DFT results

- tantalum at the Σ9 (221)[1-10] symmetric tilt grain boundary in bcc molybdenum, 0.89 nm² per solute atom: PBEsol (remark: only its sign in r2SCAN was checked against measurements) solute-induced change in the work of separation per solute atom in the Rice-Wang model, solute staying where cleavage leaves it (negative = embrittling) 0.34 eV
- Ag at the Σ9 (221)[1-10] symmetric tilt grain boundary in fcc Cu, one solute atom per 0.77 nm²: PBEsol (remark: only its sign in r2SCAN was checked against measurements) solute-induced change in the work of separation per solute atom in the Rice-Wang model, solute staying where cleavage leaves it (negative = embrittling) -0.29 eV
- P at the Rh Σ3 (112)[1-10] symmetric tilt GB (fcc), 0.71 nm² per solute atom: r²SCAN (remark: only its sign was checked against measurements) change in Griffith work of interfacial separation per solute atom (Rice-Wang, negative if embrittling), solute at the energetically preferred site on either fracture surface -1.11 eV, change in the Griffith work of interfacial separation due to the solute (most stable site on either fracture surface) -0.25 J/m²
- Cl at the Ir Σ3 (112)[1-10] symmetric tilt GB (fcc), 0.72 nm² per solute atom: PBEsol (remark: only its sign in r2SCAN was checked against measurements) solute-induced change in the work of separation per solute atom in the Rice-Wang model, solute staying where cleavage leaves it (negative = embrittling) -3.24 eV